When the W interstitial in m-hafnium oxide (charge +3, spin 1/2, about C1 symmetry, nucleus: W with 7 O at 2.03 to 2.28 Å and 1 Hf at 2.52 Å, part of the defect and with the most spin) is calculated with HSE06 hybrid DFT, the net spin on the atom (in its Voronoi cell) is 0.623 electrons, the net s spin on the atom (in its PAW sphere) is 0.051 electrons, the net p spin on the atom (in its PAW sphere) is 0.005 electrons and the net d spin on the atom (in its PAW sphere) is 0.554 electrons.

We ran r2SCAN+rVV10 on the band of the C-C stretch of CH bonded to two C and Hf (mixed with the skeletal bend at Hf bonded to five C, two N and O; the lower in wavenumber of 2 such; one mode per cell) at the reacting site before the step O-H* + O-Hf(C5H5)(NMe2)2* → (O)2Hf(C5H5)(NMe2)* + HNMe2 (earlier: HfCp(NMe2)3 binds at O-H and loses NMe2 as HNMe2) on amorphous SiO2 with 4.1 OH/nm² (supercell cross-section 1.5 nm²) (remark: such values missed their lab check in r2SCAN+rVV10; one small patch, and a learned potential made the glass) and found that its harmonic wavenumber is 1147 cm-1 and its harmonic wavenumber with D in place of H is 1088 cm-1.